Within r2SCAN+rVV10, monoclinic Sn3Se4TeS (space group Cm) is found to have a mean atomic volume of 27.0 Å^3/atom.
Within GGA-PBEsol, tetragonal YGa2AlN4 (space group I-4) is found to have a harmonic average of the effective mass of holes over crystal directions of 1.741 m₀, a modulus of rigidity (Hill average) of 58.16 GPa, a Hill Young's modulus EH of 156.0 GPa, a C11 of 224.9 GPa and a C12 of 132.8 GPa.
tetragonal ordered LuTa0.5Nb0.5O4 (space group I-4) was studied in DD-RSH-CAM, where its calculated bandgap equals 6.72 eV.
Within AM05, Cu2Zn3 (space group P-3m1) (on the lattice of Cu2Al3) is found to have a density of electronic states g(E) within roughly 0.2 eV on either side of the Fermi level of 0.355 states/eV per atom.
Zr3NbN4 (space group Pm-3m) was studied in r²SCAN, where its density of electronic states g(E) within roughly 0.4 eV on either side of the Fermi level equals 0.405 states/eV per atom and its frequency of the highest optical mode at Γ in the computed cell equals 510.6 cm⁻¹.
hexagonal Nb2AlN (space group P63/mmc) was studied in PET-OMat-S (machine-learned potential), where its C44 equals 136.0 GPa, its ν_VRH equals 0.310, its vL (polycrystal) equals 6.612 km s⁻¹, its polycrystalline transverse sound velocity equals 3.467 km s⁻¹ and its Debye temperature derived from elastic moduli equals 476.1 K.
monoclinic SrCa2PbTe2Se2 (space group P2/m) was studied in r2SCAN-L (remark: doubtful), where its electron band mass equals 0.34 m₀.
monoclinic ordered In0.75Ga0.25As0.25Sb0.75 (space group Pm) was studied in HSE06, where its mean atomic volume equals 31.8 Å^3/atom.
Within BEEF-vdW, tetragonal SrAuSn (space group P4/nmm) is found to have a formation energy from the elements of -0.59 eV/atom.
Within GW (G0W0 from HSE06), In2GaP2Sb (space group I-4m2) (at 1 GPa) is found to have a calculated lowest direct bandgap of 1.034 eV.
Within GGA-PBEsol, rhombohedral ordered Cd0.2Hg0.2Zn0.6Te (space group R3m) is found to have a C13 of 29.15 GPa, a C33 of 85.91 GPa, a C44 of 16.22 GPa, a ν_VRH of 0.320, a vL (polycrystal) of 3.359 km s⁻¹ and a polycrystalline transverse sound velocity of 1.729 km s⁻¹.
Ca2Rh3As (space group R-3m) was studied in r2SCAN+rVV10, where its formation energy from the elements equals -0.73 eV/atom.